crystal  symmetry  system  functional  remark  result
KF  Fm-3m  electrons in the conduction band  r²SCAN + SOC  -  highest power factor over relaxation time (300 K) 3.1 ×10¹⁰ W/(m K² s); highest power factor over relaxation time (600 K) 8.7 ×10¹⁰ W/(m K² s); highest power factor over relaxation time (900 K) 16 ×10¹⁰ W/(m K² s)
Tl3Ga9O2S13  P-6  -  r2SCAN  -  static dielectric constant 22
Ga2BaSe4  Cccm  p-type transport  HSE06 + SOC  -  highest power factor over relaxation time (300 K) 8.7 ×10¹⁰ W/(m K² s); highest power factor over relaxation time (600 K) 23 ×10¹⁰ W/(m K² s); highest power factor over relaxation time (900 K) 34 ×10¹⁰ W/(m K² s)
RhSeF  P3m1  -  r²SCAN + SOC  The undoped crystal's own electrons and holes change the coefficient by 10 μV/K or more up to 10¹⁸ per cm³ at 900 K, and the second set's often at heavier doping and lower temperature too. Those values hang on the gap, and on giving electrons and holes the same relaxation time. r2SCAN usually makes a gap too narrow. HSE06 gives these bands a gap of 1.67 eV  undoped carriers of each sign (600 K) 8e+15 per cm³; undoped carriers of each sign (900 K) 4.1e+17 per cm³
ZnSe  R3m  at 300 K  r2SCAN  -  lattice thermal conductivity within one 100 nm grain (a) 7.5 W/(m K); lattice thermal conductivity within one 100 nm grain (b) 7.5 W/(m K); lattice thermal conductivity within one 100 nm grain (c) 6.3 W/(m K)
MgCdGe2P4  I-4  holes  r²SCAN + SOC  -  Seebeck coefficient at 900 K (doping 1e+18 per cm³) 709 μV/K; Seebeck coefficient at 900 K (doping 1e+19 per cm³) 511 μV/K; Seebeck coefficient at 900 K (doping 1e+20 per cm³) 319 μV/K; Seebeck coefficient at 900 K (doping 1e+21 per cm³) 152 μV/K
Ba4Ti3O10  Fmm2  electrons  r²SCAN + SOC  -  Seebeck coefficient at 600 K (doping 1e+18 per cm³) -662 μV/K; Seebeck coefficient at 600 K (doping 1e+19 per cm³) -464 μV/K; Seebeck coefficient at 600 K (doping 1e+20 per cm³) -266 μV/K; Seebeck coefficient at 600 K (doping 1e+21 per cm³) -98 μV/K
t-FeLiO2  Pna2_1  300 K  r²SCAN+U  -  lattice thermal conductivity 19 W/(m K); isotopically pure lattice thermal conductivity 19 W/(m K); lattice thermal conductivity in 100 nm grains 10 W/(m K); lattice thermal diffusivity 6.7 mm²/s; isochoric heat capacity 2.78 MJ/(m³ K); heat capacity weighted anharmonic linewidth percent of frequency 1.1
BaPt  P63/mmc  -  r2SCAN  -  mean phonon frequency (Ba) 82 cm-1; mean phonon frequency (Pt) 75 cm-1
In2Mg2Te5  P-3m1  300 K  r²SCAN+rVV10  -  lattice thermal conductivity 1.7 W/(m K); isotopically pure lattice thermal conductivity 1.7 W/(m K); lattice thermal conductivity in 100 nm grains 1.2 W/(m K); lattice thermal diffusivity 1.3 mm²/s; isochoric heat capacity 1.24 MJ/(m³ K); heat capacity weighted anharmonic linewidth percent of frequency 5.2
Zn2NF  Pna2_1  -  r2SCAN  signs depend on the cell's orientation  second-harmonic coefficient (d33) -1.56 pm/V; second-harmonic coefficient (d31) 1.31 pm/V; second-harmonic coefficient (d32) 0.07 pm/V
Ag3BO3  R-3c  -  r2SCAN  -  electronic permittivity 5.00; ionic permittivity 5.72; refractive index 2.24; birefringence 0.152; reflectance below the gap 0.146; electronic polarisability 13.0 Å³ per formula unit